DFT results

* ferroelectric orthorhombic HfO<sub>2</sub>, Ti<sub>Hf</sub>-Y<sub>Hf</sub> associate, charge 0, spin 1/2, about C1 symmetry, nucleus: Hf with 7 O at 2.08 to 2.20 Å, 2.13 Å from the atom with the most spin: PBEsol on HSE06 geometries (remark: hardly checked against measurements for such a metal; a lower, rearranged state exists; the electron may be partly the host's own; the isotropic part lacks core polarization) A<sub>iso</sub>(¹⁷⁷Hf) -14.0 MHz, ¹⁷⁷Hf anisotropic hyperfine parameter b (A∥ = a + 2b) -0.34 MHz